Simulation summary

crystal & system & theory & remark & ΔE per adsorbed NH$_3$ with respect to the clean film (negative when adsorption is favored) [eV] \\
\hline
free-standing (001) slab of polar orthorhombic (Pca21) Hf$_{0.5}$Zr$_{0.5}$O$_2$ with 6 cation layers & [001] polar axis, layer-by-layer Hf/Zr ordering, NH$_3$ adsorption on both faces (1 per face per 26 Å²), faces assigned by as-cut polarity & one-shot HSE06 on r²SCAN+rVV10 orbitals and geometries & not checked against measurements; the film left that phase as it relaxed, and what it became depends on the search; rough, as the bare film leaves this phase & -0.986 \\